Computed values

Pd3Si-terminated Fe2P-type Pd2Si(0001) / 7 atomic planes of N-terminated rock-salt TiN(111) / Pd3Si-terminated Fe2P-type Pd2Si(0001) junction, listed from the bottom up, matched at 3:13:3 surface cells, strained by up to 2.6%, each crystal's close-packed rows turned from the last one's by 7° then 7°, the two leads twinned
functional: r2SCAN
remark: an idealized interface
net Bader charge per area of the lower Pd2Si: 4.8 e/nm²
net Bader charge per area of the TiN: -9.6 e/nm²
net Bader charge per area of the upper Pd2Si: 4.8 e/nm²